[PBEsol] Mg₂Zn₃S₂O₃ (P1): mean atomic volume = 14.7 Å3/atom